DFT results

r2SCAN+rVV10 gives a shorted capacitor of tetragonal (P4mm) BaTiO3 (001) between RuO2-ended SrRuO3(001) electrodes (17 cation planes thick, ending in BaO, cubic perovskite SrRuO3 strained to fit the film, abrupt single-domain model, with Ca in place of all the outermost cations at its top interface, polarized toward the top interface, at the interface that the polarization points away from) (remark: not checked against measurements) a 2D density of Ba(film)···Ru(electrode) close contacts of 25.4 per nm², a min. contact length (film Ba to electrode Ru) of 3.45 angstrom, a mean contact distance d(Ba_film–Ru_electrode) of 3.45 angstrom, a 2D density of Ba(film)···Sr(electrode) close contacts of 6.4 per nm², a min. contact length (film Ba to electrode Sr) of 3.96 angstrom and a mean contact distance d(Ba_film–Sr_electrode) of 3.96 angstrom.